## dried non-crystalline SiO2 with strained, surface-exposed Si and free OH at an areal density of 1.4 nm⁻², O atom (in C3H9HfO3; bonded to C and Hf, and to Si of the surface) of reacted Hf(OMe)4 (split into C3H9HfO3 (on O and Si) and CH3O (on Si)), adsorbed at an areal density of 0.69/nm²
r2SCAN ΔSCF on r2SCAN+rVV10 geometries results
remark: not checked against measurements; one small patch, and a learned potential made the glass; the surface is metastable, as it has a lower form; other products may be lower
O 1s CLS vs. the central O of C–O–Hf in gaseous Hf(OMe)4: 2.19 eV
initial-state part of the O 1s shift (relative to O bonded to C and Hf in gaseous Hf(OMe)4): 2.56 eV
final-state (screening) part of the O 1s shift (relative to O bonded to C and Hf in gaseous Hf(OMe)4): -0.37 eV

## α-Al2O3 [R-3c], Cd on Al's site, charge -1, atom: O with 3 Al at 1.81 to 1.93 Å and 1 Cd at 2.32 Å, 2.3 Å from the defect
PBEsol ΔSCF on r2SCAN geometries results
remark: such values missed their lab check
O 1s core-level shift relative to the perfect crystal: -1.04 eV

## the gas-phase dissociative ionization e⁻ + MoEtCl → MoCl⁺ + C2H5 + 2 e⁻
CCSD(T)//ωB97X-D3(BJ) results
remark: not checked against measurements
0 K thermochemical limit for the reaction: 10.70 eV

## amorphous InGaZnO4 (cooled at 270 K/ps), O atom (bonded to 1 Ga and 2 Zn; 3.53 Å from the defect) at an O vacancy holding one H (charge -1; as H on metal; the missing O was bonded to 1 In, 1 Ga and 2 Zn; nearest metals Ga at 1.9 Å, In at 2.2 Å, Zn at 2.2 Å, Zn at 2.7 Å and Zn at 3.6 Å)
DFT-r2SCAN results
remark: not checked against measurements; a learned potential made the glass; it may ionize in a larger cell; metals trap two of the electrons, and in HSE06 such forms are almost never as stable as charge +1; without the cell's charged background, about 0.2 eV higher per unit of positive charge; with the core hole its sign may differ
initial-state contribution to the O 1s binding energy shift from the average over O atoms in the defect-free film: -0.32 eV
initial-state ΔBE(O 1s) vs. the same atom without the defect: -0.25 eV

## a-InGaO (In:Ga = 3:1), O atom (bonded to 2 In and 1 Ga; 3.48 Å from the defect) at interstitial H (charge -1; as a hydroxyl; nearest metals Ga at 2.5 Å, Ga at 2.5 Å, In at 2.5 Å, In at 2.6 Å and In at 2.7 Å)
LAK on r2SCAN geometries results
remark: such values missed their lab check; a learned potential made the glass; metals trap two of the electrons, and in HSE06 such forms are almost never as stable as charge +1
oxygen-17 quadrupolar coupling C_Q: 4.30 MHz

## bare Ru(0001) slab, full inhibitor layer of (dimethylamino)trimethylsilane (bound by SiMe3(NMe2) → SiC5H14N* + ½ H2), in-plane cell area 1.57 nm², areal density of 1.9 molecules/nm²
optB88-vdW//r2SCAN+rVV10 results
remark: r2SCAN+rVV10 missed its lab check on layers' densities and losses
total reaction energy of the layer divided by its number of molecules: -1.13 eV
reaction energy of putting back the most weakly held molecule: -1.02 eV

## Si–N bond-breaking reaction of SiF3-NHSiH3 (a cluster representing silicon nitride) with HF and HCl in water, explicit solvation by 3 extra waters, 1 molar etchant in preassociated form, associative channel
LC-ωPBE-D3(BJ)/SMD//B3LYP-D4 results
remark: this method missed its lab check
Gibbs free energy of the reactant complex relative to the separated reactants at 25 °C: 22.5 kJ mol⁻¹
Gibbs energy of activation Δ‡G for TS1 measured from the isolated reactants (formation of the Si-F bond, 25 °C): 38.0 kJ mol⁻¹
Gibbs energy change from the separated reactants to the first intermediate (adduct) at 25 °C: 24.1 kJ mol⁻¹
Gibbs free energy of the second intermediate (adduct) relative to the separated reactants at 25 °C: -23.9 kJ mol⁻¹
ΔG(TS3) vs. separated reactants (Si–O formation, H transfer, 25 °C): -15.0 kJ mol⁻¹
ΔG(INT3, adduct) vs. separated reactants at 25 °C: -46.7 kJ mol⁻¹

## reaction Mo((CH3)3CNH)(NH)* → Mo((CH3)3CNH2)N* on Mo/N-terminated β-Mo2N(001)
r2SCAN+rVV10//rev-vdW-DF2 results
remark: this method puts whole depositions too far uphill
energy change of the surface reaction, each species adsorbed on its own: 0.83 eV